{"formula": "formation of Mo(HBr)NBr3* from Mo(NH)Br4* on the Mo/N-terminated (001) surface of β-Mo2N", "xc": "optB88-vdW//rev-vdW-DF2", "remark": "the same calculation in rev-vdW-DF2 missed its lab check; no saddle was found on the path", "peak energy of the proposed reaction pathway with respect to the adsorbed reactant [eV]": 1.65}
{"formula": "amorphous InGaZnO4 with a low mass density of 5.53 g cm⁻³", "case": "O atom (bonded to 2 Ga and 1 Zn; to 1 In, 2 Ga and 1 Zn without the defect; 3.92 Å from the defect) at an O vacancy with one H 2.7 Å away (charge -1; as H on metal; the missing O was bonded to 2 In and 1 Zn; the metals nearest to the vacant site are Zn at 1.7 Å, In at 1.7 Å, In at 2.3 Å, Zn at 3.2 Å and In at 3.3 Å)", "xc": "HSE06 on r2SCAN geometries", "remark": "such values missed their lab check; a learned potential made the glass; metals trap two of the electrons, and in HSE06 such forms are almost never as stable as charge +1; the sign means little, as η is near 1", "oxygen-17 quadrupolar coupling C_Q [MHz]": 2.72}
{"formula": "transition state of the gas-phase ligand exchange Nb(N(CH3)2)5 + Si2H6 → NbH(N(CH3)2)4 + CH3N(CH3)SiH2SiH3", "case": "singlet path", "xc": "ωB97X-D3(BJ)", "distance between the Si and N atoms of the bond being made [Å]": 2.30, "Mayer bond order of the incipient Si···N bond": 0.30}
{"formula": "Ge(001)-(2×1):H surface, apart from the reacting sites", "case": "reaction GeH2* → Ge* + H2(g) (elimination from an adsorbed fragment; the group's H leaves with one of its own H atoms) bridging the two atoms of one dimer (Ge and Ge), 2.56 nm² cell", "xc": "HSE06-D3(BJ)//r2SCAN+rVV10", "remark": "not checked against measurements; the surface rearranged as it relaxed", "net reaction energy to the desorbed, separated products [eV]": 0.69, "E_rxn, adsorbed final state, no desorption [eV]": 0.63, "desorption energy E_des (gaseous product) [eV]": 0.06}
{"formula": "polar orthorhombic (Pca21) ZrO2 with Sc on 12.5% of the cation sites and compensating vacancies on 3.12% of the O sites", "case": "(001) film at -2% biaxial strain, one quasi-random Zr28Sc4O62 cell, single domain, axis 1 the long one and 3 along the polarization as counted from fluorite", "xc": "DFT-PBEsol", "remark": "not checked against measurements; the polar phase is strongly distorted", "clamped-film piezoelectric coefficient d33,f along the film normal [pm/V]": 6.06}
{"formula": "adsorbed Ir(acac)(CO)2 → adsorbed Ir(CO)2 + adsorbed acac on Ir(111) pre-covered by NH at 3.7 nm⁻²", "case": "1.61 nm² cell, acac: acetylacetonate", "xc": "optB88-vdW//rev-vdW-DF2", "remark": "the same calculation in rev-vdW-DF2 missed its lab check on clean surfaces' barriers; the layer has a lower arrangement that the search missed; the barrier may be far too high, as the path may not begin at the reactant's lowest pose; the layer rearranges into a higher form than its reference, and a lower one may exist; the search may have missed a lower arrangement of the layer; DFT didn't follow the whole path", "E_TS − E_IS, with the adsorbed reactant as initial state [eV]": 1.58, "transition-state energy relative to the gas-phase reactant [eV]": -1.09, "difference in gas-referenced transition-state energy between the covered and clean surfaces (covered − clean) [eV]": 0.69}
{"formula": "an O vacancy near the interface of HfSiO4 on Si(001)", "case": "0.9 Å into the amorphous HfSiO4 from interface 1, the upper (001) face of Si against HfSiO4, total charge +1, reaction: among the atoms of Si-H-Si, a step that breaks Si-H and forms Si-Si, O-Hf and O-H", "xc": "HSE06 + transition-state theory with a kT/h prefactor", "remark": "one path at one site in one model; a more direct path may be much lower; not checked against measurements", "log10 of the zero-point-energy-corrected forward reaction frequency in Hz (s⁻¹) at 125 °C": -4.3, "log10 of the zero-point-energy-corrected forward reaction frequency in Hz (s⁻¹) at 400 °C": 3.0, "base-10 logarithm of the reverse rate constant (s⁻¹) including zero-point energy at 125 °C": -5.6, "base-10 logarithm of the reverse rate constant (s⁻¹) including zero-point energy at 400 °C": 2.2}
{"formula": "a-InZnO (In:Zn = 1:3)", "case": "O atom (bonded to 1 In and 4 Zn; 3.26 Å from the defect) at an O vacancy (charge 0; the missing O was bonded to 1 In and 3 Zn; nearest metals In at 1.7 Å, Zn at 1.8 Å, Zn at 2.1 Å, Zn at 2.5 Å and In at 3.3 Å)", "xc": "HSE06 on r2SCAN geometries", "remark": "such values missed their lab check; a learned potential made the glass; it may ionize in a larger cell", "oxygen-17 quadrupolar coupling C_Q [MHz]": 3.03}
{"formula": "monoclinic zirconium(IV) oxide", "case": "Cl–Al complex (Cl_{O}–Al_{Zr}), charge +1, spin 1/2, on the O site with 3 Zr at a mean 2.09 Å, about C1 symmetry, nucleus: Cl with 1 Al at 2.31 Å, 2 Zr at 2.52 to 2.55 Å and 1 O at 2.63 Å, part of the defect, 2.63 Å from the atom with the most spin", "xc": "PBEsol on HSE06 geometries", "remark": "this charge is never the stable one; the isotropic part lacks core polarization; in a test radical the isotropic part was over 25% off the all-electron value", "³⁵Cl isotropic hyperfine coupling constant [MHz]": 6.60, "b(³⁵Cl) (with A∥ = a + 2b) [MHz]": 13.7}
{"formula": "Mo(C6H6)2* dissociating to Mo(C6H6)* + C6H6* on Mo/Si-terminated tetragonal MoSi2 (110)", "xc": "RPBE//rev-vdW-DF2", "remark": "DFT didn't follow the whole path; the reactant is unbound in this method, so this means little", "E_TS − E_IS, with the adsorbed reactant as initial state [eV]": 1.90}
{"formula": "gaseous SiBr(OMe)3", "case": "name: bromotrimethoxysilane", "xc": "G0W0@ωB97X-D3(BJ)//ωB97X-D3(BJ)", "remark": "not checked against measurements", "binding energy of occupied level 13 counted down from the HOMO, degenerate levels counted once [eV]": 22.7, "binding energy of occupied level 14 counted down from the HOMO, degenerate levels counted once [eV]": 23.2, "binding energy of occupied level 15 counted down from the HOMO, degenerate levels counted once [eV]": 24.0, "binding energy of occupied level 16 counted down from the HOMO, degenerate levels counted once [eV]": 31.4, "binding energy of occupied level 17 counted down from the HOMO, degenerate levels counted once [eV]": 32.1}
{"formula": "α-cristobalite SiO2(101) with a single-silanol density of 4.9 nm⁻²", "case": "reaction O-BCl2* + N2H4 → O-BCl(NHNH2)* + HCl (co-reactant's ligand exchange; following O-H* + BCl3 → O-BCl2* + HCl; the grafted B is bonded to one O of the surface), 1.63 nm² cell", "xc": "rev-vdW-DF2//r2SCAN+rVV10", "remark": "r2SCAN+rVV10 missed its lab check on barriers; the saddle covers only part of the step", "transition-state energy above the adsorbed reactants [eV]": 0.90, "energy of the activated complex with the isolated reactants taken as zero [eV]": -0.78, "overall barrier height including desorption, max(E_j − E_i) over all states i and later states j [eV]": 1.36}
{"formula": "trimolybdenum silicide (Mo3Si)", "sg": "Pm-3n", "case": "Ni on the Mo site (Ni_{Mo})", "xc": "optB86b-vdW on r2SCAN geometries", "remark": "not checked against measurements", "solution energy of Ni relative to bulk Ni and bulk Mo [eV]": 1.20}
{"formula": "tetragonal strontium titanium trioxide", "case": "Ru on the Ti site (Ru_{Ti}), charge +1, spin 3/2, about C1 symmetry, nucleus: O with 1 Ru at 1.94 Å, 1 Ti at 2.01 Å and 2 Sr at 2.67 to 2.74 Å, 1.94 Å from the atom with the most spin", "xc": "DFT-HSE06", "remark": "some of the distortion may be the host's own", "¹⁷O HFC principal value A_ii (lowest in magnitude) [MHz]": 5.18, "oxygen-17 hyperfine interaction tensor eigenvalue with the middle absolute value [MHz]": -6.20, "largest-magnitude principal value of the ¹⁷O hyperfine tensor [MHz]": -6.48, "core-polarization contribution to the ¹⁷O isotropic hyperfine coupling constant [MHz]": 5.29}
{"formula": "GaN, layered hexagonal, buckling suppressed by constraint, cation-site dopants Zn (8.33%) and Si (8.33%)", "case": "clamped to the wurtzite phase's (0001) plane at -2% biaxial strain, one quasi-random Ga40Zn4Si4N48 cell", "xc": "DFT-PBEsol", "remark": "not checked against measurements", "lattice parameter a [Å]": 3.104, "c lattice parameter [Å]": 5.385}
{"formula": "splitting of surface-bound Ru(dmbd)(CO)3 into Ru(CO)3* and dmbd* on ruthenium(10-15)", "case": "dmbd: 2,3-dimethylbutadiene", "xc": "r2SCAN+rVV10//rev-vdW-DF2", "remark": "this method puts whole depositions too far uphill", "ΔE of reaction with adsorbates at infinite separation [eV]": -0.98}